First-principles data

| Compound | Symmetry | Case | Functional | Remark | Result |
|---|---|---|---|---|---|
| monoclinic HfKO3 | C2/c | - | LAK | - | calculated band gap 4.0 eV |
| (1 1 0)-oriented tetragonal RhRu4Ti5 surface | P4/mmm | t_film = 4.3 Å | HSE | - | electronic density of states near the Fermi level (within about 0.2 eV) 0.527 states/eV per atom |
| In4GaAl3N8 | Cm | neutral Al vacancy (site 2 of 3), 32-atom cell | r²SCAN | doubtful: the cell, or its vacuum, may be too small for this result | net spin magnetization integrated over the cell 1 μB; maximum spin magnetic moment on a single atom 0.707 μB |
| cubic Cu3LaO4 | Pm-3n | Ag_{Cu} center, site fraction 1/12 | GGA-PBEsol | - | electronic density of states near the Fermi level (within about 0.4 eV) 0.381 states/eV per atom |
| (0 1 0)-oriented orthorhombic AlAg5La6 surface | Cmmm | t_film = 8.0 Å | HSE | - | electronic density of states near the Fermi level (within about 0.2 eV) 0.760 states/eV per atom |
| Mo5B2P | I4/mcm | - | WC | - | electronic density of states near the Fermi level (within about 0.4 eV) 0.661 states/eV per atom |
| ZrGe2O6 | - | (10-11)-oriented film, around 12 Å in thickness, indices relative to the ordered structure's axes, outermost O exchanged for S | HSEsol+SOC | - | ionization potential 7.2 eV |
| (1 0 0)-oriented monoclinic PbCs2Br4 surface | C2/m | t_film = 12.5 Å | LDA | doubtful: it includes the strain energy of another functional's geometry | surface formation energy 0.2 J m⁻² |